Calculated properties

At the r²SCAN ΔSCF on r²SCAN+rVV10 geometries level, a surface Al atom (bonded to 3 N, and to Cl of the adsorbate; level with the adsorbate-free surface's top heavy atom) beside intact adsorbed SiHCl3 on clean AlN(10-10) surface (surface coverage 1.08 nm⁻²) (remark: its lab check passed, but had no case like this; partly dissociated, with a bond stretched by over 18%; at best metastable, as a reacted form is lower) shows an Al 2p3/2 CLS relative to the substrate component of 0.49 eV, an initial-state part of BE(Al 2p3/2) − BE(substrate Al 2p3/2) of 0.36 eV and a final-state contribution to the Al 2p3/2 core-level shift relative to the substrate peak of 0.13 eV.
At the r²SCAN ΔSCF on r²SCAN+rVV10 geometries level, an Al atom (in a molecule with no bond to the surface; bonded to 3 C) of intact adsorbed Al2Me6 on hydroxylated α-Al2O3(0001), with 15.3 bridging OH per nm² (coverage 0.73 per nm²) (remark: its lab check passed, but had no case like this; partly dissociated, with a bond stretched by over 18%) shows an Al 2p3/2 CLS relative to the substrate component of -0.68 eV, an initial-state part of BE(Al 2p3/2) − BE(substrate Al 2p3/2) of -0.72 eV and a final-state contribution to the Al 2p3/2 core-level shift relative to the substrate peak of 0.04 eV.